First-principles data

We ran r2SCAN+rVV10 on Ag2 As1 Rb1 S4 in I222 and found that its electrons per atom (filled shells, Rb 4p) is 6.0, its band centre from the valence band top (filled shells, Rb 4p) is -10.81 eV, its electrons per atom (filled shells, Ag 4d) is 9.8, its band centre from the valence band top (filled shells, Ag 4d) is -3.85 eV, its electrons per atom (filled shells, As 4s) is 1.4 and its band centre from the valence band top (filled shells, As 4s) is -13.98 eV.

When Bi2 Cu2 O2 Se1 Te1 in P4mm is calculated with r2SCAN meta-GGA, the electrons per atom (filled shells, O 2p) is 4.8, the band centre from the valence band top (filled shells, O 2p) is -4.88 eV, the electrons per atom (filled shells, Te 5s) is 1.8, the band centre from the valence band top (filled shells, Te 5s) is -11.62 eV, the electrons per atom (filled shells, Te 5p) is 4.7 and the band centre from the valence band top (filled shells, Te 5p) is -3.12 eV.

When Zr2Ni9In in P4/mmm is calculated with r2SCAN meta-GGA, the electrons per atom (filled shells, In 5p) is 2.5 and the band centre from the Fermi level (filled shells, In 5p) is -3.98 eV.

We ran r2SCAN+rVV10 on As1 Br6 Li1 Tl2 in R-3 and found that its electrons per atom (filled shells, Br 4p) is 5.4 and its band centre from the valence band top (filled shells, Br 4p) is -1.67 eV.

When C13H12N4O4 in P2_1 is calculated with r2SCAN+rVV10, the electrons per atom (filled shells, N 2p) is 2.7 and the band centre from the valence band top (filled shells, N 2p) is -5.83 eV.

When C1 Sc1 Te1 Y1 in P-6m2 is calculated with r2SCAN meta-GGA, the electrons per atom (filled shells, Te 5p) is 4.6 and the band centre from the Fermi level (filled shells, Te 5p) is -3.21 eV.

We ran r2SCAN+rVV10 on Br1 Cs4 Sb1 in C2/c and found that its electrons per atom (filled shells, Br 4p) is 5.8 and its band centre from the valence band top (filled shells, Br 4p) is -4.13 eV.

We ran r2SCAN+U on Ag1 Cu1 F3 in Pbam and found that its electrons per atom (filled shells, Ag 4d) is 10, its band centre from the valence band top (filled shells, Ag 4d) is -0.94 eV, its electrons per atom (filled shells, Cu 3d) is 9.1, its band centre from the valence band top (filled shells, Cu 3d) is -3.78 eV, its electrons per atom (filled shells, F 2p) is 5.7 and its band centre from the valence band top (filled shells, F 2p) is -4.11 eV.

When Y2ScGa in P4/mmm is calculated with r2SCAN meta-GGA, the electrons per atom (filled shells, Y 4d) is 2.1, the band centre from the Fermi level (filled shells, Y 4d) is -1.35 eV, the electrons per atom (filled shells, Sc 3d) is 1.7, the band centre from the Fermi level (filled shells, Sc 3d) is -0.81 eV, the electrons per atom (filled shells, Ga 4s) is 1.2 and the band centre from the Fermi level (filled shells, Ga 4s) is -6.25 eV.

When C6H28As4N2O20Zn4 in P-1 is calculated with r2SCAN+rVV10, the electrons per atom (filled shells, C 2p) is 3.1, the band centre from the valence band top (filled shells, C 2p) is -5.03 eV, the electrons per atom (filled shells, As 4s) is 0.5, the band centre from the valence band top (filled shells, As 4s) is -8.75 eV, the electrons per atom (filled shells, As 4p) is 1.2 and the band centre from the valence band top (filled shells, As 4p) is -4.71 eV.

When B4 H4 K2 O9 in Pbcn is calculated with r2SCAN meta-GGA, the electrons per atom (filled shells, O 2p) is 5.0 and the band centre from the valence band top (filled shells, O 2p) is -2.85 eV.

We ran r2SCAN meta-GGA on Rb2(O2)F2 in P21/c and found that its electrons per atom (filled shells, Rb 4p) is 6.0, its band centre from the valence band top (filled shells, Rb 4p) is -7.59 eV, its electrons per atom (filled shells, O 2p) is 3.7, its band centre from the valence band top (filled shells, O 2p) is -5.80 eV, its electrons per atom (filled shells, F 2p) is 5.9 and its band centre from the valence band top (filled shells, F 2p) is -0.31 eV.

We ran r2SCAN meta-GGA on Ac2 Mn1 S6 Sc1 in P2_1/c and found that its electrons per atom (filled shells, S 3p) is 4.7 and its band centre from the valence band top (filled shells, S 3p) is -2.40 eV.

When Al1 At1 Br6 in P2_1 is calculated with r2SCAN+rVV10, the electrons per atom (filled shells, Al 3p) is 1.6, the electrons per atom (filled shells, At 6p) is 4.1, the band centre from the valence band top (filled shells, At 6p) is -3.42 eV, the electrons per atom (filled shells, Br 4p) is 5.3 and the band centre from the valence band top (filled shells, Br 4p) is -1.93 eV.

We ran r2SCAN meta-GGA on Al1 Pd5 V1 in P4/mmm and found that its electrons per atom (filled shells, V 3d) is 3.6, its band centre from the Fermi level (filled shells, V 3d) is -2.02 eV, its electrons per atom (filled shells, Pd 4d) is 9.3, its band centre from the Fermi level (filled shells, Pd 4d) is -3.14 eV, its electrons per atom (filled shells, Al 3p) is 2.1 and its band centre from the Fermi level (filled shells, Al 3p) is -3.32 eV.

We ran r2SCAN meta-GGA on B3 Ni1 Ta2 in Fmmm and found that its electrons per atom (filled shells, Ta 5d) is 3.9, its band centre from the Fermi level (filled shells, Ta 5d) is -3.48 eV, its electrons per atom (filled shells, Ni 3d) is 8.7, its band centre from the Fermi level (filled shells, Ni 3d) is -3.07 eV, its electrons per atom (filled shells, B 2p) is 2.6 and its band centre from the Fermi level (filled shells, B 2p) is -4.76 eV.